Simulation summary

SrB₂O₄ (Pbcn, No. 60) by DFT-r2SCAN -> shear modulus 39.1 GPa, Young's modulus 100 GPa, Poisson ratio 0.28, density 3.34 g/cm³, hydrostatic bulk modulus 61.5 GPa, universal anisotropy index 3.3
C₃₂H₃₂N₂O₄Zn (C2, No. 5) by r2SCAN+rVV10 shifted to the HSE06 gap -> refractive index at long wavelengths 1.81, electronic permittivity 3.27, refractive index at 589 nm 1.89, birefringence at long wavelengths 0.281, birefringence at 589 nm 0.316, Abbe number 8.8
RbTlAu2I4 (I222) by r2SCAN+rVV10 shifted to the HSE06 gap -> refractive index at 589 nm (along a) 2.51, refractive index at 589 nm (along b) 2.47, refractive index at 589 nm (along c) 2.25
PbFe(BO₃)₂ (R3̄, No. 148) by r2SCAN+U -> wavelength (dip in reflectance) 470 nm, reflectance (dip in reflectance) 13 %
CrAs (P63/mmc) by DFT-r2SCAN -> quadrupole coupling size (As) 24.3 MHz, highest NQR line (As) 12.2 MHz
La₆Mg₂N (Fm3̄m, No. 225) by DFT-r2SCAN -> net magnetic moment 0.18 μB/atom
Ni₂VGa (I4/mmm, No. 139) by DFT-r2SCAN -> plasma frequency 3.05 eV, rms Fermi velocity 2.85 ×10⁵ m/s, resistivity times mean free path 15.6 ×10⁻¹⁶ Ω m², lowest plasma frequency 2.42 eV, highest plasma frequency 3.31 eV, resistivity times mean free path along best axis 13.6 ×10⁻¹⁶ Ω m²
Ni₃SiP (Pmc2₁, No. 26) by DFT-r2SCAN -> states at the Fermi level 0.39 per eV per atom
tetragonal copper nitroprusside (CuFe(NO)(CN)₅) by DFT-r2SCAN -> volume 19.6 Å³/atom
Sr₅CaAg₂ (Immm, No. 71) by DFT-r2SCAN -> volume 43.2 Å³/atom
VFe4Ir (C2/m) by DFT-r2SCAN -> log moment slope with log volume 0.88, hydrostatic bulk modulus 186 GPa
Ba₃Pd₂Ga₃ (Cmcm, No. 63) by DFT-r2SCAN -> mean Bader basin volume (Ba) 29.5 Å³, mean Bader basin volume (Pd) 26.5 Å³, mean Bader basin volume (Ga) 26.8 Å³